CdScCsS₃ (#63); SOGGA; volume: 25.4 A^3/atom
Ga₄InAlAu₂La₂ (#25), superlattice with a 2 + 2 repeat; hybrid DFT (HSE06); volume: 21.4 A^3/atom